Simulation summary

With DFT (r2SCAN), we obtain for ScZrCdB3 (P-3m1) a net spin moment of 0.00 Bohr magnetons per atom. Calculations on LiGaSiTeS3 (P1) with derived from HSE06, and from the study of doping limits (r2SCAN, against HSE06's band edges) yield a separation of the n-type and p-type Fermi-level pinning energies of 0.77 eV. Calculations on As2TeSe2 (C2/m) with G0W0 with spin-orbit coupling yield a computed band gap Eg of 0.97 eV. As measured, As2TeSe2 (amorphous) has an optical gap of 1.01 eV (optical absorption edge). Calculations on Mn2Fe7Si3 (P-1) with DFT (r2SCAN) yield a ρ of 6.88 g/cc, an energy above the convex hull of competing phases of 78 meV per atom, a cohesive energy per atom of 4.60 eV per atom and a total density of states (TDOS) at EF of 0.62 per eV per atom. With DFT (r2SCAN), we obtain for the Y2AlN (001) surface (Cmcm) a WF of 2.88 eV. Calculations on ZnSiN2 (Pca21) with DFT (r2SCAN) yield a net spin moment of 0.00 Bohr magnetons per atom. Calculations on Zn5Ga16Ge3As24 (P2) with DFT (r2SCAN) yield a compression modulus of 71 GPa. Calculations on LiBaCuS2 (Fddd) with the study of doping limits (r2SCAN, against HSE06's band edges) yield a p-type doping limit relative to the valence band maximum of -0.50 eV and an n-type doping limit below the conduction band minimum of 1.10 eV.